Computed values

Y4CaSrS8 (space group R3m, rhombohedral) | r2SCAN+rVV10 | valence-band hole effective mass within the ab plane 2.9 m0 | hole mass parallel to the c-axis 0.96 m0